Computed values

CeHf₇O₁₆ in P-1, No. 2 by r2SCAN → O 2p orbital occupancy per atom 4.9, mean energy of the filled oxygen 2p states measured from the valence band edge -2.29 eV
Ti₄GeC₂Bi in P-6m2, No. 187 by r2SCAN → bare intraband plasma frequency ħω_p 4.96 eV, lowest of the three principal unscreened plasma energies 2.38 eV, lowest bulk plasmon energy 16.87 eV, absorptance averaged over the solar spectrum in the opaque limit 43 %, T_vis of a 10 nm film 27 %, hyperbolic bandwidth 0.00 eV
Sr₂CaMg₅ in I4/mmm, No. 139 by r2SCAN → Sr-4d N(EF) per eV per Sr atom 1.24, Ca-3d N(EF) per eV per Ca atom 1.06
Bi2SnO5 in Pnma by r2SCAN shifted to the HSE06 gap → na(589 nm) 2.29, refractive index for 589 nm light polarised parallel to the b-axis 2.48, c-axis refractive index at 589 nm 2.32
BaCa4Mg in P4/mmm by r2SCAN → hyperbolic bandwidth 0.00 eV, average interband ε₂ between 800 and 2500 nm 28
Ag₂Pb₃Br₈ in C2/m, No. 12 by r2SCAN+rVV10 → effective mass of electrons along the crystallographic b axis 0.37 m0, electron mass parallel to the c-axis 0.40 m0, electron effective mass perpendicular to the bc plane 4.0 m0
Sc₃NbCo₄ in I4/mmm, No. 139 by r2SCAN → Sc-3d N(EF) per eV per Sc atom 0.25, Nb-4d N(EF) per eV per Nb atom 0.76, Co-3d N(EF) per eV per Co atom 0.17
Fe₄CoGa in P4/mmm, No. 123 by r2SCAN → ε2^inter(3 eV) 15, ε2^inter(5 eV) 5.4